First-principles data

Cs2MgSn3Se8 (space group P212121)
functional: PBE+D3
calculated bandgap energy: 1.17 eV
expt.: band gap 1.92 eV (orthorhombic)